{"formula": "Ti2VPt", "sg": "P4/mmm", "xc": "HSE06 hybrid DFT", "electronic density of states near the Fermi level (within about 0.2 eV) [states/eV per atom]": 0.649, "average Fermi velocity [10⁵ m/s]": 4.353, "isotropic shear modulus μ (Hill approximation) [GPa]": 61.93, "Hill-averaged Young's modulus [GPa]": 167.4, "elastic constant C11 [GPa]": 235.6, "elastic constant C12 [GPa]": 193.9}
{"formula": "MgGe2O5", "sg": "Cmcm", "xc": "rigid-ion Morse (force field)", "lowest optical-branch frequency at the BZ center (negative for an imaginary mode) [cm⁻¹]": 104.4}